Calculated properties

Task: estimate the r²SCAN+rVV10 result for anatase TiO2 with 1 In for Ti and 1 Cl for O in 16 formula units (lowest arrangement found, stress-free, space group Pm) (remark: not checked against measurements).
Answer: effective coordination number of In 5.2, Δr_max(In) from the ideal site 0.07 Å, Δr_max(O) from the ideal site 0.36 Å and Δr_max(Cl) from the ideal site 0.80 Å